DFT results

Ti3SiC2 (titanium silicon carbide) (#194), oxygen interstitial migration, at rest O takes a site of C and pushes that atom out by PBEsol on rescaled r²SCAN geometries (remark: not checked against measurements; the lowest interstitial has a host atom off its site, which may take a high barrier to reach; reaching this path from the most stable site may cost more) => 3D migration energy barrier Em without zero-point correction 5.09 eV, ZPE-corrected 3D migration barrier (ZPE from r2SCAN) 5.10 eV
amorphous indium gallium oxide with an atomic In:Ga ratio of 3:1, In atom (bonded to 5 O; 3.71 Å from the defect) at interstitial H (charge -1; as H on metal; nearest metals In at 1.8 Å, In at 2.1 Å, In at 2.8 Å, In at 2.9 Å and In at 3.5 Å) by DFT-r2SCAN (remark: not checked against measurements; a learned potential made the glass; usually not the lowest form at this charge; without the cell's charged background, about 0.2 eV higher per unit of positive charge; with the core hole its sign may differ) => In 1s binding energy shift without final-state effects, relative to the In average in the defect-free film 0.44 eV, initial-state ΔBE(In 1s) vs. the same atom without the defect 0.07 eV
Al substituting for Si at the (114)[1-10] symmetric tilt grain boundary in C11b MoSi2, substituting for Si 3.0 Å from the boundary plane, one solute atom per 0.81 nm² by DFT-r2SCAN (remark: not checked against measurements) => solute binding energy relative to a substitutional site in bulk MoSi2, negative if bound -0.01 eV
amorphous indium gallium oxide with an atomic In:Ga ratio of 1:5, Ga atom (bonded to 5 O; 3.58 Å from the defect) at an O vacancy holding one H (charge +1; as H on metal; the missing O was bonded to 4 Ga; nearest metals Ga at 1.9 Å, Ga at 2.2 Å, Ga at 2.3 Å, Ga at 2.5 Å and Ga at 3.3 Å) by DFT-r2SCAN (remark: such values missed their lab check; a learned potential made the glass) => C_Q(⁷¹Ga) -24.5 MHz, ηQ 0.39
gaseous PtMe2(PMe3)⁺, doublet, cation of: dimethyl(trimethylphosphine)platinum by ωB97X-D3(BJ) => zero-point energy 5.122 eV
abstraction reaction Ga(C2H5)3 + F → Ga(C2H4)(C2H5)2 + HF in the gas phase by ωB97X-D3(BJ) => Ga Hirshfeld charge (first product) 0.42 e, F–H internuclear separation for the new bond in the second-listed product 0.93 Å, Mayer's bond order for the new fluorine-hydrogen bond in the second-listed product 0.97, Hirshfeld charge at the F center of the second product -0.22 e
amorphous In-Ga oxide (In:Ga = 1:2), Ga atom (bonded to 4 O; 3.74 Å from the defect) at interstitial H (charge +1; as a hydroxyl; nearest metals Ga at 2.5 Å, In at 2.9 Å, In at 2.9 Å, Ga at 3.0 Å and Ga at 3.2 Å) by HSE06 on r²SCAN geometries (remark: such values missed their lab check; a learned potential made the glass; the structure isn't a minimum in HSE06) => C_Q(⁷¹Ga) -13.0 MHz
the reaction Rh(EtCp)(cod)* → Rh(EtCp)* + cod* on Rh(211) precovered with 1.1 (EtCp) per nm², 1.78 nm² cell, cod: 1,5-cyclooctadiene by harmonic transition-state theory on RPBE//rev-vdW-DF2 (remark: an adsorbate's ring lies on the surface, and has nearly left its metal; DFT didn't follow the whole path; may be too fast, as any rise to the separated fragments isn't counted; the reactant is unbound in this method, so this means little) => 200 °C forward rate constant, log10(k/s⁻¹) 1.9, 300 °C forward rate constant, log10(k/s⁻¹) 3.6, 400 °C forward rate constant, log10(k/s⁻¹) 4.9